First-principles data

Formula  Space group  System  Functional  Remark  Result
gas-phase dissociative ionization e⁻ + SiMeF3 → SiF3⁺ + CH3 + 2 e⁻  -  -  PBE0-D3(BJ)//ωB97X-D3(BJ)  not checked against measurements  thermodynamic threshold energy at 0 K 13.46 eV
gas-phase reaction AlH2(dmap) → AlH(CH3N(CH2)CH2CH(CH3)O) + H2  -  dmap: 1-dimethylamino-2-propoxide  r2SCAN-D4//PBE0-D3(BJ)  the same calculation in ωB97M-V missed its lab check on main-group barriers  activation enthalpy at 298 K (one step) 204.6 kJ/mol
gaseous Zr(NCO)(OMe)3  -  name: (isocyanato)trimethoxozirconium  binary-encounter-Bethe (BEB) theory on Hartree-Fock orbitals with an ωB97M-V threshold  not checked against measurements; Hartree-Fock's electronic state may differ from DFT's  σ_max (total electron-impact ionization) 20.4 Å²; energy of the electron-impact ionisation cross-section maximum 88 eV
substitutional Al on the Hf site with a paired O vacancy at the 180° domain boundary on the (100) plane in polar Pca2₁ Hf0.5Zr0.5O2  -  with the tetragonal pattern kept and the polar layers in register, cations ordered in planes that alternate along c, charge +1, defect at (0, 0, 0) and (0.25, -0.25, 0.25) of the non-polar parent's cell, 3-fold O site, one defect per 51 Å² of wall  r2SCAN on r2SCAN+rVV10 geometries  not checked against measurements; the defect partly reverses its neighbours; the defect changes its form as the wall passes; uncorrected for its images' field, which can attract the wall  absolute difference in defect energy between the two domains 0.361 eV
methylated a-SiO2 (SiOCH model) with 2.8 Si-CH3 and 1.4 OH per nm²  -  ethanol adsorbed, 1.45 nm² cell  transition-state theory on rev-vdW-DF2//r2SCAN+rVV10  not checked against measurements; one patch of a glass that a learned potential made; the slab may have a lower form  k_B T² d ln k_des/dT for molecular desorption at 250 °C 0.61 eV; log10(k_des/s⁻¹) for molecular desorption at 150 °C 9.2; log10(k_des/s⁻¹) for molecular desorption at 250 °C 10.6; log10(k_des/s⁻¹) for molecular desorption at 350 °C 11.5; log10(k_des/s⁻¹) for molecular desorption at 450 °C 12.2
H-terminated Si(001)-(2×1) except at the reaction site  -  reaction SiCl3* + H* → SiCl2* + HCl(g) (elimination from an adsorbed fragment; the group's Cl leaves with the other site's H, and its Si atom bonds to that site) at the two atoms of one dimer (Ge-SiCl3 and Ge-H), 2.36 nm² cell  RPBE//r2SCAN+rVV10  not checked against measurements  reaction energy including product desorption 1.60 eV; energy change of reaction up to the adsorbed products 1.73 eV; product desorption energy -0.13 eV
perovskite SrTiO3 with 1 Ba for Sr in 4 formula units  -  (001) film clamped to the lattice of LaNiO3, space group Cmm2, pseudocubic axes a ≤ b  LDA  the same calculation in PBEsol on the r2SCAN+rVV10 structure missed its lab check; for one orientation of the dopants  clamped-ion permittivity ε_∞,a 6.30; ion-clamped dielectric constant along b 6.23; ε^∞_cc 5.55
Mo(110), with half a layer of O in threefold hollows (2×1)  -  surface Mo atom (bonded to 2 O and 10 Mo, and to Si of the adsorbate; 1.1 Å below the adsorbate-free surface's top heavy atom) beside intact adsorbed Si2H6, coverage 0.89 per nm²  r2SCAN ΔSCF on r2SCAN+rVV10 geometries  its lab check passed, but had no case like this; partly dissociated, with a bond stretched by over 18%  Mo 3d5/2 BE (vs. E_F, one-point calibration to experiment) 228.24 eV; Mo 3d5/2 binding energy shift relative to the substrate peak 0.34 eV; Mo 3d5/2 core-level shift excluding final-state screening, relative to the same line of the substrate 0.42 eV; final-state relaxation term in BE(Mo 3d5/2) − BE(substrate Mo 3d5/2) -0.08 eV
transition state of the gas-phase reaction RuCp2 + Si(NH2)4 → Ru(NHSi(NH2)3)Cp + CpH  -  singlet path; second reactant: a molecular model of an amino group; surface modeled: silicon nitride  ωB97X-D3(BJ)  another of the model's groups binds in the highest saddle, which may lie too low  length of the breaking Ru–C bond 2.38 angstrom; Mayer bond order for the Ru-C bond being cleaved 0.91; length of the breaking H–N bond 1.40 angstrom; Mayer bond order for the H-N bond being cleaved 0.29; bond-forming Ru···N distance 2.14 angstrom; Mayer bond index for the forming Ru-N bond 0.49
m-HfO2 (space group P21/c) with uncompensated oxygen vacancies at 3.12% of oxygen sites  -  clamped to the polar phase's (111) plane at 0% biaxial strain, in its own lowest orientation, Hf32O62 cell  HSE06 on r2SCAN+rVV10 geometries  not checked against measurements; the monoclinic phase is strongly distorted  calculated E_g (counting any defect levels) 2.1 eV
4H-SiC  -  Co on the Si site (Co(Si)), 4H polytype, hexagonal (h) Si site, charge +1, no free-carrier scattering, 1e20 defects/cm³  r2SCAN + T-matrix and Boltzmann transport  this method missed its lab check on dopants that give free carriers; the defect's scattering is probably a little low  mean phonon-defect scattering rate τ⁻¹ at a frequency of 2 THz 0.15 ns⁻¹; mean phonon-defect scattering rate τ⁻¹ at a frequency of 3 THz 0.92 ns⁻¹; mean phonon-defect scattering rate τ⁻¹ at a frequency of 4 THz 4.0 ns⁻¹; mean phonon-defect scattering rate τ⁻¹ at a frequency of 6 THz 110 ns⁻¹; mean phonon-defect scattering rate τ⁻¹ at a frequency of 8 THz 120 ns⁻¹; mean phonon-defect scattering rate τ⁻¹ at a frequency of 12 THz 82 ns⁻¹
V_O plus 2 N replacing 2 neighboring O, near the a-Al2O3/a-InGaZnO4 heterointerface  -  6.4 Å into the amorphous InGaZnO4 from interface 1  HSE  one site in one model; shallow levels aren't counted; includes a wider rearrangement of the stack  lowest-formation-energy charge state with the Fermi level at the valence band edge of amorphous InGaZnO4 4 e; stable charge state with the Fermi level at the conduction band minimum of a-InGaZnO4 0.00 e
GeFI⁺ → GeI⁺ + F (gas phase)  -  -  ωB97M-V//ωB97X-D3(BJ)  not checked against measurements  0 K dissociation energy 3.20 eV
reduced-density amorphous InGaZnO4 (ρ = 5.53 g cm⁻³)  -  In atom (with a share of the trapped electrons; neighbours O at 2.11, 2.25, 2.34 and 2.50 Å; nearest metal In at 3.25 Å; 2.19 Å from the defect) at an O vacancy (charge 0; the missing O was bonded to 1 In, 1 Ga and 1 Zn; nearest metals Zn at 2.2 Å, In at 2.2 Å, Ga at 2.6 Å, Zn at 3.2 Å and Zn at 3.3 Å)  r²SCAN  not checked against measurements; a learned potential made the glass; it may ionize in a larger cell; with the core hole its sign may differ  initial-state In 1s core-level shift (CLS) from the mean In binding energy in the defect-free film -0.15 eV; In 1s BE shift (initial state only, same atom, defective minus pristine) -0.21 eV
clean (-111) facet of m-HfO2  -  band of the Mo-O stretch of O bonded to two Hf and Mo (one mode per cell) at the reacting site after the step MoO2Cl2 → MoO2Cl* + Cl*, 1.3 nm² cell  r2SCAN+rVV10  such values missed their lab check in r2SCAN+rVV10; the product may have lower forms  vibrational frequency in the harmonic approximation 716 cm-1
cubic Nb  Im-3m  Cu on Nb's site at the coherent twin boundary on (112), after sliding sideways from the ideal structure  r²SCAN  not checked against measurements; the reference site may not be converged  segregation energy at the site closest to the fault plane (negative = bound) -0.098 eV